Calculated properties

According to DFT (r2SCAN), Mg<sub>2</sub>(PO<sub>4</sub>)Cl (space group Pna2<sub>1</sub>) has an elastic stiffness C44 of 45.6 GPa, an elastic stiffness C55 of 38.2 GPa and an elastic stiffness C66 of 26.1 GPa.